First-principles data

Crystal; Symmetry; Case; Functional; Remark; Isotropic ²⁹Si hyperfine parameter A_iso [MHz]; Anisotropic part b of the silicon-29 hyperfine interaction (where A∥ = a + 2b) [MHz]
beta-N4Si3; -; C-Si pair (C(N)–Si(N)), charge -1, spin 1/2, on the N site with 3 Si at a mean 1.73 Å and the N site with 3 Si at a mean 1.73 Å, about C1 symmetry, nucleus: Si with 4 N at 1.69 to 1.74 Å, 3.05 Å from the atom with the most spin; DD-PBE0 on HSE06 geometries; "this charge is never the stable one; the isotropic part lacks core polarization"; -50.4; -2.29
4H-CSi; -; F-Sc pair (F(C)–Sc(Si)), 4H polytype, charge -1, spin 1/2, on the hexagonal site of Si and the quasi-cubic site of C, about Cs symmetry, nucleus: Si with 4 C at 1.88 to 1.90 Å, 5.18 Å from the atom with the most spin, mean of 2 alike; PBEsol on HSE06 geometries; the isotropic part lacks core polarization; -28.7; -1.79
diamond cubic Si; -; B-Ni pair (B(Si)–Ni(i)), charge 0, spin 1/2, about Cs symmetry, nucleus: Si with 1 B at 2.17 Å, 3 Si at 2.38 to 2.42 Å and 1 Ni at 2.54 Å, 2.54 Å from the atom with the most spin; HSE06; the isotropic part lacks core polarization; -23.9; -2.90
zircon-type HfO4Si; -; substitutional Fe on the Hf site, charge -1, spin 5/2, about D2d symmetry, nucleus: Si with 4 O at 1.62 to 1.63 Å, 3.56 Å from the atom with the most spin, mean of 4 alike; r2SCAN on HSE06 geometries; the isotropic part lacks core polarization; -2.61; -0.57
zinc-blende Si0.5Ge0.5; F-43m; substitutional Co on the Si site, an ordered alloy, charge -1, spin 1, about Cs symmetry, nucleus: Si with 4 Ge at 2.41 to 2.42 Å, 3.9 Å from the atom with the most spin, mean of 2 alike; r2SCAN on HSE06 geometries; "rough, as it's sensitive to the k-mesh; the isotropic part lacks core polarization"; -2.68; 0.60
N2OSi2; Cmc21; N-N pair (N(O)–N(O)), charge +1, spin 1/2, about Cs symmetry, nucleus: Si with 4 N at 1.69 to 1.84 Å, 1.84 Å from the atom with the most spin, mean of 2 alike; DD-PBE0 on HSE06 geometries; the isotropic part lacks core polarization; 16.6; 0.59
A-type La2O3; -; Ge-Si pair (Ge(La)–Si(La)), charge -1, spin 1/2, about C1 symmetry, nucleus: Si with 4 O at 1.62 to 1.68 Å and 1 La at 3.22 Å, part of the defect, 4.25 Å from the atom with the most spin; PBEsol on HSE06 geometries; "this charge is never the stable one; the isotropic part lacks core polarization"; -6.24; -0.29
O4SiZr; I41/amd; F-vacancy pair (F(O)–v(Zr)), charge 0, spin 1/2, about C1 symmetry, nucleus: Si with 4 O at 1.60 to 1.69 Å, 1.69 Å from the atom with the most spin; DD-PBE0 on HSE06 geometries; "this charge is never the stable one; the isotropic part lacks core polarization"; 32.8; -0.99